When Ba3In2O6 [No. 139] is calculated with r2SCAN meta-GGA, the density is 6.40 g/cm³, the energy above competing phases is -16 meV/atom and the cohesive energy is 4.94 eV/atom.
When the (201) surface of BaCuSb2 [P4/nmm] is calculated with r²SCAN+rVV10, the surface energy is 0.64 J/m2.
We ran r²SCAN+U, scaled to measurement on Mg4ZnSe5 [No. 160] and found that its energy of Mn²⁺'s emission from r2SCAN+U is 2.32 eV.
When the (110) face of HfNb2B4 [No. 71] is calculated with r2SCAN meta-GGA, the work function is 3.95 eV.